{"compound": "chalcopyrite CuAlS2", "space_group": "I-42d", "expt.": "band gap = 3.5 eV (chalcopyrite, 298 K)", "method": "HLE17", "calculated VBM–CBM gap [eV]": 2.8}
{"compound": "Ni3In2Sn3", "space_group": "R-3m", "method": "DFT-HSE06", "calculated VBM–CBM gap [eV]": 0.0}
{"compound": "Al6AsP5", "space_group": "Cm, No. 8", "system": "+2% [001] uniaxial strain", "method": "HSE06@PBE", "calculated VBM–CBM gap [eV]": 2.2}
{"compound": "In2Ga2PAs3", "space_group": "F-43m, No. 216", "method": "HSE03", "calculated VBM–CBM gap [eV]": 0.6}
{"compound": "MnNiSeS", "space_group": "Pmm2, No. 25", "method": "rev-vdW-DF2", "calculated VBM–CBM gap [eV]": 0.0}
{"compound": "ReRu2Sb", "space_group": "Fm-3m, No. 225", "system": "at the lattice parameters of MnRu2Sb", "method": "DFT-HSE06", "calculated VBM–CBM gap [eV]": 0.0}
{"compound": "alpha-SnSe", "space_group": "Pnma", "system": "-0.75% uniaxial strain along [001]", "expt.": "SnSe (Pnma): band gap = 0.92 eV (single crystal, grown by chemical vapour transport)", "method": "TASK", "calculated VBM–CBM gap [eV]": 1.5}
{"compound": "KNaMnCl6", "space_group": "C2, No. 5", "system": "up-up-down spin configuration", "method": "PBE0", "remark": "doubtful: differences from other cells or methods may come from unequal k-meshes, smearings or other settings", "calculated VBM–CBM gap [eV]": 3.2}
{"compound": "YFe2", "space_group": "Fd-3m, No. 227", "method": "vdW-DF2", "calculated VBM–CBM gap [eV]": 0.0}
{"compound": "MgRhCuZn", "space_group": "Pmmm, No. 47", "method": "AM05", "calculated VBM–CBM gap [eV]": 0.0}
{"compound": "Hg8SeTe7", "space_group": "Pmm2", "method": "DFT-HSE06", "calculated VBM–CBM gap [eV]": 0.0}
{"compound": "Y2Si2Se7", "space_group": "C2/m, No. 12", "method": "DFT-HSE06", "calculated VBM–CBM gap [eV]": 1.3}
{"compound": "Hf2PtSe3Te3", "space_group": "Cm", "system": "+1.6% uniaxial strain along [100]", "method": "HSE06+D3", "calculated VBM–CBM gap [eV]": 0.8}
{"compound": "TaRuCoCu", "space_group": "Pmmm, No. 47", "method": "DFT-PBEsol", "calculated VBM–CBM gap [eV]": 0.0}
{"compound": "CuInSb", "space_group": "I4mm, No. 107", "method": "sX-LDA", "calculated VBM–CBM gap [eV]": 0.0}
{"compound": "Zn4Si3GeO12", "space_group": "P-1, No. 2", "system": "at 2.5 GPa", "method": "DFT-HSE06", "calculated VBM–CBM gap [eV]": 5.4}
{"compound": "Cr3Si-type Nb3Si", "system": "+0.8% [001] uniaxial strain", "expt.": "unstrained Nb3Si (A15, Pm-3n): band gap = 0 eV (a metal, no gap)", "method": "AM05", "calculated VBM–CBM gap [eV]": 0.0}
{"compound": "Pb8Te3SeH8", "space_group": "C2/m, No. 12", "method": "AM05", "calculated VBM–CBM gap [eV]": 0.0}
{"compound": "Sc2Sb4O8BrCl", "space_group": "I4/mmm, No. 139", "method": "DFT-HSE06", "calculated VBM–CBM gap [eV]": 1.8}
{"compound": "Ag2Sn2Te3", "space_group": "P21/c, No. 14", "method": "DFT-HSE06", "calculated VBM–CBM gap [eV]": 0.0}
{"compound": "ilmenite-type ZnGeO3", "system": "+2.25% shear, axes [0001] and [1-100]", "method": "DD-RSH-CAM", "calculated VBM–CBM gap [eV]": 5.8}
{"compound": "Pb2STe", "space_group": "C2/m, No. 12", "method": "DFT-HSE06", "calculated VBM–CBM gap [eV]": 1.0}
{"compound": "Ca5Au4Ga", "space_group": "P4/mmm", "system": "on the lattice of Ca5Au4Mg", "method": "DFT-HSE06", "calculated VBM–CBM gap [eV]": 0.0}
{"compound": "WRh3", "space_group": "P63/mmc, No. 194", "method": "DFT-r2SCAN", "calculated VBM–CBM gap [eV]": 0.0}